Simulation summary

Task: estimate the HSE06@PBE result for Mg2CaAs2 (space group P-3m1, no. 164) (at 3 GPa).
Answer: calculated E_gap 1.85 eV

Measurements on BN (F-43m) find a thermal conductivity of 6 W/(cm K) (cubic, 300 K).
Q: What does PET-OMat-S (machine-learned potential) give for cubic boron nitride?
A: The lattice thermal conductivity (κxx + κyy + κzz)/3 at 300 K is 758.9 W/mK and the isotropic average of the lattice thermal conductivity tensor at 300 K in the absence of isotopic disorder is 1579 W/mK.

Task: estimate the MS2 result for cubic lithium antimonide (-1.6% biaxial strain in the (001) plane).
Answer: harmonic mean of the directional hole effective masses 0.293 mₑ, E_strained − E_unstrained 1.270 meV/atom and mean biaxial stress (tension positive) -0.743 GPa

When CaCN2 (R-3m) is measured, a = 3.68, c = 14.88 Å (F5_1 type) and the density is 2.29 g/cm³ (given as specific gravity).
Task: estimate the PBEsol result for calcium cyanamide (space group R-3m, no. 166).
Answer: cell length a 3.657 Å, lattice parameter c 14.77 Å, ρ_calc 2.333 g cm⁻³, average nearest-neighbor distance ⟨dNN⟩ 1.536 Å, shortest C–neighbor distance in the first coordination shell 1.235 Å and longest C–X distance (X = first-shell neighbor) 1.235 Å